Simulation summary

[DFT (r2SCAN)] TeOF₂ (space group #4): maximum longitudinal piezoelectric coefficient e33* = 0.45 C/m², highest longitudinal piezoelectric coefficient g = 330 mV m/N, highest electromechanical coupling constant K² (thickness mode) = 7.6 %, maximum squared thickness-shear coupling factor = 27.6 %, thin-film piezo coefficient e31f (max.) = 0.90 C/m², max. energy harvesting FoM = 6.4 GPa
[DFT (r2SCAN)] Y₂MgSnO₆ (space group #146): maximum longitudinal piezoelectric coefficient e33* = 1.96 C/m², longitudinal piezoelectric d constant maximised over direction = 13.0 pC/N, highest shear-mode piezoelectric charge coefficient = 10.2 pC/N, hydrostatic d coefficient magnitude = 11.6 pC/N, highest longitudinal piezoelectric coefficient g = 86.7 mV m/N, highest electromechanical coupling constant K² (thickness mode) = 16.1 %
[r²SCAN+rVV10 and r²SCAN] BaGa4Se7 (space group Pc): maximum longitudinal piezoelectric coefficient e33* = 0.39 C/m², longitudinal piezoelectric d constant maximised over direction = 9.3 pC/N, highest shear-mode piezoelectric charge coefficient = 14.5 pC/N, hydrostatic d coefficient magnitude = 1.4 pC/N, highest longitudinal piezoelectric coefficient g = 73.3 mV m/N, highest electromechanical coupling constant K² (thickness mode) = 2.0 %
[r²SCAN+rVV10 and r²SCAN] WSeS (space group #187): maximum longitudinal piezoelectric coefficient e33* = 0.00 C/m², longitudinal piezoelectric d constant maximised over direction = 0.0 pC/N, highest shear-mode piezoelectric charge coefficient = 0.0 pC/N, hydrostatic d coefficient magnitude = 0.0 pC/N, highest longitudinal piezoelectric coefficient g = 0.1 mV m/N, highest electromechanical coupling constant K² (thickness mode) = 0.0 %
[DFT (r2SCAN)] Ag2Ga2TeS3 (space group C2): maximum longitudinal piezoelectric coefficient e33* = 0.30 C/m², longitudinal piezoelectric d constant maximised over direction = 6.1 pC/N, highest shear-mode piezoelectric charge coefficient = 14.4 pC/N, hydrostatic d coefficient magnitude = 1.8 pC/N, highest longitudinal piezoelectric coefficient g = 67.0 mV m/N, highest electromechanical coupling constant K² (thickness mode) = 1.1 %
[r²SCAN and PBEsol+U] Er₃BeCrS₇ (space group #173): maximum longitudinal piezoelectric coefficient e33* = 0.71 C/m², longitudinal piezoelectric d constant maximised over direction = 5.5 pC/N, highest shear-mode piezoelectric charge coefficient = 5.8 pC/N, hydrostatic d coefficient magnitude = 4.8 pC/N, highest longitudinal piezoelectric coefficient g = 37.3 mV m/N, highest electromechanical coupling constant K² (thickness mode) = 2.6 %
[DFT (r2SCAN)] BeSiAsP (space group #9): maximum longitudinal piezoelectric coefficient e33* = 0.25 C/m², longitudinal piezoelectric d constant maximised over direction = 1.4 pC/N, highest shear-mode piezoelectric charge coefficient = 2.2 pC/N, hydrostatic d coefficient magnitude = 0.4 pC/N, highest longitudinal piezoelectric coefficient g = 15.0 mV m/N, highest electromechanical coupling constant K² (thickness mode) = 0.3 %
[DFT (r2SCAN)] SrInAsO (space group P63mc): maximum longitudinal piezoelectric coefficient e33* = 0.51 C/m², longitudinal piezoelectric d constant maximised over direction = 6.8 pC/N, highest shear-mode piezoelectric charge coefficient = 15.9 pC/N, hydrostatic d coefficient magnitude = 2.7 pC/N, highest longitudinal piezoelectric coefficient g = 55.6 mV m/N, highest electromechanical coupling constant K² (thickness mode) = 2.2 %